Simulation summary

Crystal & Case & Method & Remark & Magnitude of the cation off-centring relative to the anions, parallel to the surface, at the centre of the film [Å] & mid-film cation–anion polar displacement (out-of-plane magnitude) [Å] \\
\hline
a free-standing (112) film of 8 cation layers cut from tetragonal (P42/nmc) ZrO2 & indexed on a 3.6 × 3.6 × 5.2 Å cell, with 1 H2O taken up on each face per 37 Å² cell & r²SCAN+rVV10 & not checked against measurements; it may have no barrier to the lower form; only metastable & 0.031 & 0.001 \\